First-principles data

[harmonic transition-state theory on rev-vdW-DF2] the reaction CH3CH2I* → CH3CHI* + H* on Mo(110) precovered with 5.3 I per nm², 1.12 nm² cell (remark: this method missed its lab check on clean surfaces' barriers; the layer rearranges into a higher form than its reference, and a lower one may exist; the barrier may be too high, as the path starts above the reactants' lowest state): base-10 logarithm of the per-site reverse rate constant in s⁻¹ at 300 °C and unit coverages = 7.4
[optB86b-vdW on r2SCAN geometries] NTa2 (space group P-31m, no. 162), vacancy-mediated migration of germanium, substitutional on the Ta site, paired with V_Ta (remark: not checked against measurements): Eb(solute–vacancy), with Eb > 0 for attraction = 1.08 eV
[PBEsol ΔSCF on r2SCAN+rVV10 geometries] surface-fluorinated (-111)-oriented monoclinic HfO2 (fluorine areal density 18.3 nm⁻²), Si atom (bonded to 3 H and Si; 2.2 Å above the adsorbate-free surface's top heavy atom) of intact adsorbed Si2H6, coverage 0.76 × 10¹⁴ cm⁻² (remark: not checked against measurements; the surface is metastable, as it has a lower form): Si 2p3/2 core-level shift (CLS) from the line of Si with bonds to 3 H and to Si in gas-phase Si2H6 = -0.29 eV
[B3LYP-D4/C-PCM] second intermediate in the aqueous cleavage of the Ge-Ge bond of Ge(OGeH3)3-GeH3 (a cluster model of germanium under its native oxide) by F⁻, 3 further explicit waters, etchant at 1 mol/L, associative path; at this point: with the bond broken and a new group on the center: germanium–germanium separation along the bond to the leaving group = 4.220 angstrom, d(Ge–F) of the new bond = 1.772 angstrom, angle θ between the newly formed bond and the bond to the leaving group (LG) = 164 °
[LAK on r2SCAN geometries] amorphous InZnO_x (In/Zn = 2/1), O atom (bonded to 4 In at 2.12 to 2.38 Å), quenched structure 5, no defects (remark: such values missed their lab check; a learned potential made the glass): C_Q(¹⁷O) = 2.39 MHz
[r²SCAN] amorphous InZnO_x (In/Zn = 1/3), O atom (bonded to 2 In and 2 Zn; 2.64 Å from the defect) at interstitial H (charge -1; as H on metal; nearest metals Zn at 1.7 Å, In at 1.9 Å, Zn at 2.2 Å, In at 2.5 Å and Zn at 2.9 Å) (remark: not checked against measurements; a learned potential made the glass; usually not the lowest form at this charge; without the cell's charged background, about 0.2 eV higher per unit of positive charge; with the core hole its sign may differ): initial-state O 1s core-level shift (CLS) from the mean O binding energy in the defect-free film = -0.25 eV, defect-induced initial-state shift in the O 1s binding energy of the same atom = -0.35 eV
[HSE06 on r2SCAN geometries] amorphous indium gallium zinc oxide with an atomic ratio of In:Ga:Zn = 4:1:1, In atom (bonded to 6 O; 2.58 Å from the defect) at an O vacancy holding one H (charge -1; as H on metal; the missing O was bonded to 1 In and 2 Ga; nearest metals Ga at 1.6 Å, In at 1.7 Å, Ga at 2.1 Å, In at 3.5 Å and In at 3.6 Å) (remark: such values missed their lab check, which had only other elements; a learned potential made the glass; it may ionize in a larger cell; metals trap two of the electrons, and in HSE06 such forms are almost never as stable as charge +1): ¹¹⁵In quadrupolar coupling constant C_Q = -174 MHz
[HSE06 on r2SCAN geometries] amorphous In-Zn oxide (In:Zn = 1:5), O atom (bonded to 2 In and 2 Zn; 2.95 Å from the defect) at an O vacancy holding one H (charge +1; as H on metal; the missing O was bonded to 2 In and 2 Zn; nearest metals Zn at 2.0 Å, Zn at 2.0 Å, In at 2.2 Å, In at 2.9 Å and Zn at 3.2 Å) (remark: such values missed their lab check; a learned potential made the glass; the sign means little, as η is near 1): C_Q(¹⁷O) = -2.54 MHz